{"compound": "orthorhombic tantalum(V) nitride", "method": "WC", "computed band gap [eV]": 1.13}
{"compound": "Ca2ZrO4", "space_group": "I4/mmm", "method": "HSE06", "computed band gap [eV]": 4.61}
{"compound": "Ir2PtNi", "space_group": "P4/mmm", "method": "PBEsol", "computed band gap [eV]": 0.00}
{"compound": "Ru4FeAl3", "space_group": "P4/mmm", "system": "-0.75% uniaxial strain along [001]", "method": "PBEsol+DMFT", "computed band gap [eV]": 0.00}
{"compound": "Pt2Ni3Pb4", "space_group": "P3m1", "method": "MS-B86bl", "computed band gap [eV]": 0.00}
{"compound": "CClN", "space_group": "I4mm", "system": "at 1.5 GPa", "method": "DD-PBE0", "computed band gap [eV]": 8.95}
{"compound": "MoW3NiSi7", "space_group": "Pmm2", "method": "PBEsol+DMFT", "computed band gap [eV]": 0.00}
{"compound": "Na2InBiBr6", "space_group": "R3", "method": "PBEsol", "computed band gap [eV]": 1.96}
{"compound": "Sc4CoCu2Ga", "space_group": "R-3m", "system": "+1.2% biaxial strain in the (10-10) plane", "method": "HSE06", "computed band gap [eV]": 0.00}
{"compound": "Zr5Se6Te4", "space_group": "P-3m1", "system": "-0.5% biaxial strain in the (0001) plane", "method": "HSE06", "computed band gap [eV]": 0.00}
{"compound": "Hf2SnS4Se2", "space_group": "P3m1", "system": "at 1 GPa", "method": "HSE06+D3", "computed band gap [eV]": 1.27}
{"compound": "HfTe", "space_group": "P4/nmm", "system": "+2.4% biaxial strain in the (001) plane", "method": "optPBE-vdW", "computed band gap [eV]": 0.00}